Calculated properties

| crystal | case | theory | remark | result |
|---|---|---|---|---|
| methyl-terminated OSG (SiCOH) with Me/Si = 1.0 (Si22C22O33H66 cell) | reaction Si-O + H2S → Si-SH + H-O of one molecule with one Si-O bond, one site selected for low final-state energy, d(Si–O) = 1.65 Å, ∠Si–O–Si = 128°, attacked Si with 3 O and 1 C neighbors, leaving O with 2 Si | transition-state theory on r2SCAN+rVV10 | not checked against measurements; the glass is a bond-switching model; rough, as the saddle's unstable mode wasn't resolved; no tunnelling or back reaction | log10 of the prefactor in s⁻¹ (including the zero-point term, 25 °C) 11.5; log10 of the rate constant in s⁻¹ (once the molecule is beside the bond, 400 °C) -2.8; log10 of the rate per bond in s⁻¹ (in equilibrium with the gas at 1 bar, 400 °C) -8.7; log10 of the prefactor in s⁻¹ (including the zero-point term, 400 °C) 11.6; log10 of the rate constant in s⁻¹ (once the molecule is beside the bond, 900 °C) 3.4; log10 of the rate per bond in s⁻¹ (in equilibrium with the gas at 1 bar, 900 °C) -2.8 |
| Si28B6P4O75 glass (a borophosphosilicate with Si, B and P in the atomic proportions 14:3:2) | reaction P-O + HBr → P-Br + H-O of one molecule with one P-O bond, r(P–O) = 1.56 Å, θ(P–O–B) = 110°, one bond selected for low ETS, attacked P CN = 4 (O), leaving O CN = 1 (B) + 1 (P) | transition-state theory on r2SCAN+rVV10 | not checked against measurements; the glass is a bond-switching model; other bonds change too; the highest of 3 saddles; the molecule is no longer intact at the start; rough, as the saddle's unstable mode wasn't resolved; a higher saddle may lie on the way; no tunnelling or back reaction | log10 of the prefactor in s⁻¹ (including the zero-point term, 25 °C) 10.7; log10 of the prefactor in s⁻¹ (including the zero-point term, 400 °C) 11.6; log10 of the prefactor in s⁻¹ (including the zero-point term, 900 °C) 12.0 |